First-principles data

1. SrTiO3 [R3m]: HSE06 theoretical band gap Eg 3.4 eV; vs observed: SrTiO3 (cubic perovskite, Pm-3m): band gap 3.25 eV
2. CrO2, thin film exposing the (001) face, approximately 7 Å thick, with Se on the outermost O sites: r²SCAN+rVV10 D(E) averaged from about 0.2 eV below to about 0.2 eV above EF 0.411 states/eV per atom, spin polarization P close to the Fermi level 67.40 %, maximum spin magnetic moment on a single atom 2.784 μ_B
3. LiZrNbCu [Pmm2]: r2SCAN (remark: doubtful: it includes the strain energy of another functional's geometry) E_form 0.2 eV per atom
4. tetragonal ordered SrZr0.5Ti0.5O3 [I4/m], neutral vacancy on the Zr sublattice (V_Zr), 40-site supercell, all Δμ = 0 relative to the elemental phases: MACE-MPA-0+D3(BJ) (machine-learned potential) defect formation energy 15.1 eV